DFT results

[PBEsol] SrC₂N₂S₂ (space group C2/c, #15): average nearest-neighbor distance around Sr (CN = 4) = 2.642 Å